DFT results

According to mBJ, Ag<sub>2</sub>CdGeSe<sub>3</sub>Te (space group Cm) (-0.8% (010) biaxial strain) has a computed min. direct gap of 0.721 eV.
According to DFT (r2SCAN), La<sub>2</sub>RhAuC (space group P4/mmm) has a N(E) within ~0.2 eV of E<sub>F</sub> of 0.432 states/eV per atom, an unscreened plasma energy averaged over polarisation directions of 4.197 eV, an intraband plasma energy for polarisation parallel to the basal plane of 4.051 eV, a c-axis Drude plasma frequency of 4.473 eV, an orientationally averaged ρλ figure of merit of 17.57 10⁻¹⁶ Ω m² and a bulk resistivity × MFP, basal plane of 18.80 10⁻¹⁶ Ω m².
At the DFT (r2SCAN) level, HfIn2Sn (space group I-4m2) shows a computed band gap of 0.0 eV.
At the DFT (r2SCAN) level, AlAsO<sub>4</sub> (space group P2<sub>1</sub>) shows an electron band mass of 0.55 m0.
At the hybrid DFT (HSE06) level, Sr<sub>2</sub>Mg<sub>2</sub>Ag<sub>4</sub>Al<sub>3</sub>In (space group Cm) shows a formation energy of -0.2 eV atom⁻¹.
According to hybrid DFT (HSE06), Sc<sub>2</sub>PdCu (space group P4/mmm) has a K<sub>0</sub> of 101 GPa.
According to DFT (PBEsol), LiCuHgPbTe<sub>4</sub> (space group I-4) has a formation energy of -0.2 eV atom⁻¹.
At the DFT (PBEsol) level, RaCaSe<sub>2</sub> (space group R-3m) shows a shear modulus (VRH average) of 24.51 GPa, a VRH Young's modulus of 61.80 GPa, a C11 of 70.09 GPa, a C12 of 24.68 GPa and a C13 of 31.53 GPa.